DFT results

According to r²SCAN+rVV10, wurtzite Al0.67Sc0.33N alloyed with B at 16.7% of the cation sites ((0001) thin film, in-plane biaxial strain -2%, one Al24Sc16B8N48 quasirandom supercell, homogeneous ferroelectric switching along the path through the planar h-BN-like configuration) has a V‡ per cation site of 20.55 Å³, an axial ratio c/a of the saddle-point configuration of 1.513 and a calculated energy band gap (at the transition state) of 1.82 eV.

At the r²SCAN+rVV10 level, charge-compensated Ga-doped tetragonal ZrO2 (P42/nmc) with Ga on 12.5% of cation sites and vacancies on 3.12% of O sites (polar-phase (111) in-plane lattice, ε∥ = -2%, this phase in its lowest-energy epitaxial orientation, single quasirandom Zr28Ga4O62 supercell) (remark: the tetragonal cell is distorted, and is tetragonal only on average) shows a cell volume divided by the number of cation sites of 33.08 Å³ and a mean in-plane stress (tensile positive) of -2.2 GPa.

At the r²SCAN+rVV10 level, Pca2₁ HfO2 with 6.25% Si on the cation sites (polar-phase (111) in-plane lattice, ε∥ = -1%, this phase in its lowest-energy epitaxial orientation, single quasirandom Hf30Si2O64 supercell) shows a cell volume divided by the number of cation sites of 32.73 Å³, a mean displacement of the anions along the polar axis from the cubic fluorite positions of 0.204 Å and a mean in-plane stress (tensile positive) of -3.3 GPa.

According to r²SCAN+rVV10, monoclinic (P21/c) ZrO2 with Si on 6.25% of the cation sites (clamped to the polar phase's (111) plane at -1% biaxial strain, in its own lowest orientation, one quasi-random Zr30Si2O64 cell) (remark: the monoclinic phase is strongly distorted) has a cell volume divided by the number of cation sites of 35.18 Å³ and a mean in-plane stress (tensile positive) of 1.2 GPa.

At the r²SCAN+rVV10 level, wurtzite-structure AlN containing 25 at.% magnesium and 12.5 at.% tantalum relative to total cations ((0001) thin film, in-plane biaxial strain 0%, one Al30Mg12Ta6N48 quasirandom supercell, homogeneous ferroelectric switching along the path through the planar h-BN-like configuration) shows a V‡ per cation site of 20.02 Å³, an axial ratio c/a of the saddle-point configuration of 1.388 and a calculated energy band gap (at the transition state) of 0.93 eV.

According to r²SCAN+rVV10, wurtzite Al0.67Sc0.33N with Be on 18.8% of the cation sites and compensating vacancies on 6.25% of the N sites (stress-free, one quasi-random Al23Sc16Be9N45 cell) has a cell volume divided by the number of cation sites of 22.44 Å³, a ratio of the c to the a lattice parameter of 1.441 and a ⟨u⟩ of 0.4214.

According to r²SCAN+rVV10, polar orthorhombic (Pca21) ZrO2 with Ga on 6.25% of the cation sites and Nb on 6.25% of the cation sites (σ = 0, one Zr28Ga2Nb2O64 SQS supercell, coherent polarization reversal with polar/spacer layer exchange) (remark: the band's highest image may be no saddle; another path to the same state is lower) has a V‡ per cation site of 35.94 Å³ and a calculated energy band gap (at the transition state) of 3.99 eV.

At the r²SCAN+rVV10 level, Pca2₁ Hf0.5Zr0.5O2 with 6.25% Ti on the cation sites ((111) layer under equibiaxial strain of -1%, one Hf15Zr15Ti2O64 special quasi-random cell, domain-wall-free switching through Pbcm with oxygen displaced across the cation layers) shows a V‡ per cation site of 32.27 Å³ and a calculated energy band gap (at the transition state) of 3.55 eV.

At the r²SCAN+rVV10 level, wurtzite-structure AlN containing 16.7 at.% lithium and 16.7 at.% phosphorus relative to total cations (fully relaxed, single Al32Li8P8N48 SQS) shows a cell volume divided by the number of cation sites of 20.37 Å³, a ratio of the c to the a lattice parameter of 1.591 and a ⟨u⟩ of 0.3807.

According to r²SCAN+rVV10, hafnium-doped rocksalt Al0.75Sc0.25N, dopant site fraction 6.25%, compensating cation-vacancy site fraction 2.08% (fully relaxed, single Al32Sc12Hf3N48 SQS) has a cell volume divided by the number of cation sites of 18.69 Å³.

According to r²SCAN+rVV10, wurtzite AlN alloyed with Sc at 41.7% of the cation sites ((0001) thin film, in-plane biaxial strain -2%, one Al28Sc20N48 quasirandom supercell, homogeneous ferroelectric switching along the path through the planar h-BN-like configuration) has a V‡ per cation site of 20.84 Å³, an axial ratio c/a of the saddle-point configuration of 1.413 and a calculated energy band gap (at the transition state) of 1.58 eV.

At the r²SCAN+rVV10 level, ZrO2 + 3.12 at.% Ba (cation basis), orthorhombic Pbca, antipolar, with 1.56% of O sites empty to balance the dopant charge (polar-phase (001) in-plane lattice, ε∥ = +2%, this phase in its lowest-energy epitaxial orientation, single quasirandom Zr31BaO63 supercell) shows a cell volume divided by the number of cation sites of 34.61 Å³ and a mean in-plane stress (tensile positive) of 5.7 GPa.

At the r²SCAN+rVV10 level, wurtzite BeO alloyed with Mg at 8.33% of the cation sites (fully relaxed, single Be44Mg4O48 SQS) shows a cell volume divided by the number of cation sites of 14.35 Å³, a ratio of the c to the a lattice parameter of 1.610 and a ⟨u⟩ of 0.3799.

At the r²SCAN+rVV10 level, wurtzite-structure AlN containing 6.25 at.% zinc and 2.08 at.% molybdenum relative to total cations (fully relaxed, single Al44Zn3MoN48 SQS) shows a cell volume divided by the number of cation sites of 21.07 Å³, a ratio of the c to the a lattice parameter of 1.599 and a ⟨u⟩ of 0.3826.

According to r²SCAN+rVV10, P21/c Hf0.5Zr0.5O2 with 6.25% of the cations replaced by Al, charge-balanced by O vacancies at 1.56% site concentration (polar-phase (111) in-plane lattice, ε∥ = +1%, this phase in its lowest-energy epitaxial orientation, single quasirandom Hf15Zr15Al2O63 supercell) (remark: the monoclinic phase is strongly distorted) has a cell volume divided by the number of cation sites of 34.91 Å³ and a mean in-plane stress (tensile positive) of 4.7 GPa.

At the r²SCAN+rVV10 level, wurtzite GaN alloyed with Sc at 8.33% of the cation sites ((0001) film, biaxial strain ε = -1%, one quasi-random cation arrangement in a Ga44Sc4N48 cell) shows a cell volume divided by the number of cation sites of 22.76 Å³, a ratio of the c to the a lattice parameter of 1.645, a ⟨u⟩ of 0.3754 and a mean in-plane stress (tensile positive) of -4.3 GPa.